## ordered Al₁.₅Ga₀.₅S₃ (#146), +0.75% uniaxial strain along [0001]
PBE results
calculated smallest direct gap: 2.002 eV